* MnP-type PtGe (Pnma), axes b < a < c: r²SCAN + Boltzmann transport with electron-phonon scattering (remark: this method missed its lab check on Hall coefficients for a constant mean free path) 295 K ordinary Hall coeff. (low field, B along a, − for electrons, + for holes) 0.803 ×10⁻¹⁰ m³/C, ordinary Hall coefficient for B ∥ b and ω_cτ ≪ 1 at 295 K (R_H < 0 for electrons) -2.40 ×10⁻¹⁰ m³/C, weak-field ordinary Hall constant at 295 K for a c-axis field (positive if hole-like) 3.09 ×10⁻¹⁰ m³/C, direction-averaged ordinary low-field Hall coefficient R_H at 295 K (negative for electrons) 0.497 ×10⁻¹⁰ m³/C, phonon-limited Hall mobility at 295 K from direction-averaged transport coefficients 2.2 cm2/V·s
* the reaction CH3CH(CH3)C(CH3)CH3* → CH3C(CH3)C(CH3)CH3* + H* on Ru(10-11): rev-vdW-DF2 (remark: this method missed its lab check) energy barrier for the surface reaction from the adsorbed initial state 0.01 eV
* β-silicon nitride, Pt_i, M_tot = 1 μ_B at q = -1, M_tot = 0 μ_B at q = -2: HSE06 (remark: one charge is never the lowest (negative U); such barriers missed their lab check, and real ones can be far lower) classical barrier for electron capture at charge state -1 (configuration-coordinate diagram) 0.18 eV, electron capture barrier from Marcus theory (initial charge state -1) 0.20 eV
* gaseous AlCl(NEtMe), name: chloro(ethylmethylamido)aluminium: binary-encounter-Bethe (BEB) theory on Hartree-Fock orbitals with an ωB97M-V threshold (remark: not checked against measurements) total electron impact ionisation cross-section at 8 eV 0.0495 Å², total electron impact ionisation cross-section at 10 eV 0.466 Å², total electron impact ionisation cross-section at 12 eV 1.06 Å², total electron impact ionisation cross-section at 15 eV 2.65 Å², total electron impact ionisation cross-section at 20 eV 6.31 Å², total electron impact ionisation cross-section at 30 eV 11.5 Å²
* elemental silver (#225), Zr_Ag at the (111) intrinsic stacking fault: r²SCAN (VASP) (remark: this method missed its lab check) Δγ per 1% of sites (dilute random solution estimate) 2.3 mJ/m²
* a free-standing (101) film of 4 cation layers cut from tetragonal (P42/nmc) ZrO2, indexed on a 3.6 × 3.6 × 5.2 Å cell, bare: r²SCAN+rVV10 (remark: not checked against measurements) average Bader charge on the cations of cation plane 1, counting inwards from the surface (mean of the two sides) 2.67 e, average Bader charge on the cations of cation plane 2, counting inwards from the surface (mean of the two sides) 2.69 e
* isolated neutral Mn–Rh atom pair, lowest-energy electronic solution found, head-on encounter, energy as E_CM: scalar-relativistic PBE0 (remark: not checked against measurements) classical turning point at 1 eV 1.725 angstrom, classical turning point at 3 eV 1.624 angstrom, classical turning point at 10 eV 1.450 angstrom, classical turning point at 30 eV 1.244 angstrom, classical turning point at 100 eV 1.013 angstrom, classical turning point at 300 eV 0.802 angstrom
* amorphous TiO2 with 4.1 OH per nm², reaction O-H* + Ru(dmbd)(CO)3 → O-Ru(CO)3(dmbd·H)* (Ru(dmbd)(CO)3 = tricarbonyl(2,3-dimethylbutadiene)ruthenium), 1.46 nm² cell, gas at 10 Pa: transition-state theory on r²SCAN+rVV10 (remark: this method missed its lab check on sticking probabilities; a lower path may exist; one patch of a glass that a learned potential made; the product can fall back, so it assumes a further step that takes 1 s) log₁₀ of the net reaction rate per surface site (s⁻¹) at 150 °C, side reactions ignored -7.8, log₁₀ of the net reaction rate per surface site (s⁻¹) at 250 °C, side reactions ignored -9.2, log₁₀ of the net reaction rate per surface site (s⁻¹) at 350 °C, side reactions ignored -10.2, log₁₀ of the net reaction rate per surface site (s⁻¹) at 450 °C, side reactions ignored -10.9
* alpha-Al2O3 (R-3c), Zn on Al's site next to interstitial H, charge 0, C1 symmetry, local vibrational mode: the 3rd highest of 3, a bend or wag of H across its bond to O: PBEsol at r²SCAN's lattice ω_harm 1026 cm⁻¹
* a-InGaO (In:Ga = 1:5), O atom (bonded to 1 In and 2 Ga; 3.99 Å from the defect) at an O vacancy (charge +2; the missing O was bonded to 3 Ga; nearest metals Ga at 2.1 Å, Ga at 2.6 Å, Ga at 2.7 Å, Ga at 3.1 Å and Ga at 3.4 Å): r2SCAN (remark: such values missed their lab check; a learned potential made the glass; includes a lasting rearrangement of the glass; the sign means little, as η is near 1) ¹⁷O quadrupolar coupling constant C_Q -2.44 MHz, EFG tensor asymmetry 0.93
* HfZrO4 (Pc), Al on Zr's site next to a vacancy of O, polar orthorhombic phase, Hf and Zr in alternate (001) planes, charge +1, on the O site with 2 Zr at 2.04 to 2.16 Å and 1 Hf at 2.13 Å: r2SCAN Bader charge on a single O atom at 1.8 Å from the defect centre -1.44 e, Bader charge on a single O atom at 2.2 Å from the defect centre -1.42 e, Bader charge on a single O atom at 2.4 Å from the defect centre -1.44 e, Bader charge on a single O atom at 2.6 Å from the defect centre -1.43 e, Bader charge on a single O atom at 2.7 Å from the defect centre -1.29 e, Bader charge on a single O atom at 2.8 Å from the defect centre -1.32 e
* gas-phase dissociative ionization e⁻ + GaMe2(NSi2H6) → GaMe2⁺ + NSi2H6 + 2 e⁻: CCSD(T)//ωB97X-D3(BJ) (remark: not checked against measurements) thermodynamic threshold (T = 0 K) 10.42 eV